- TiTaB4 (Cmcm): r²SCAN enthalpy of formation -0.94 eV atom⁻¹
- BaAs2 (Pc): r²SCAN enthalpy of formation -0.98 eV atom⁻¹
- V2B4O7(BO3) (P321, trigonal): GGA-PBE enthalpy of formation -2.25 eV atom⁻¹
- CaYAu2Si2 (P-6m2, hexagonal): r²SCAN enthalpy of formation -0.81 eV atom⁻¹
- molybdenum mononitride (Cmce, orthorhombic), no spin: r²SCAN enthalpy of formation -0.52 eV atom⁻¹ [experiment: MoN (phase not stated): formation enthalpy = -17 kcal/mol]
- La2LuFeO6 (Cmc2_1, orthorhombic): r²SCAN enthalpy of formation -3.23 eV atom⁻¹
- Y2NiFeO6 (P2_1/c, monoclinic): r²SCAN enthalpy of formation -2.66 eV atom⁻¹
- KPt2Al (P6_3/mmc, hexagonal): r²SCAN enthalpy of formation -0.52 eV atom⁻¹
- Lu4Cu3ZnO12 (Pm, monoclinic): r²SCAN enthalpy of formation -2.27 eV atom⁻¹
- MnCr2O6 (P-1, triclinic): r2SCAN+U enthalpy of formation -1.96 eV atom⁻¹
- CsAgCl3 (I4/mcm, tetragonal): r2SCAN+rVV10 enthalpy of formation -1.41 eV atom⁻¹
- Ni(OH)F (Pmn21): r2SCAN+U enthalpy of formation -1.64 eV atom⁻¹
- NaTa2BS2 (R3m, rhombohedral): r²SCAN enthalpy of formation -1.15 eV atom⁻¹
- U3Bi2N2 (I4/mmm): GGA-PBE enthalpy of formation -0.75 eV atom⁻¹
- YZrFe4 (F-43m, cubic): r²SCAN enthalpy of formation -0.08 eV atom⁻¹
- KAg2PO4 (I-42m, tetragonal): r2SCAN+rVV10 enthalpy of formation -1.66 eV atom⁻¹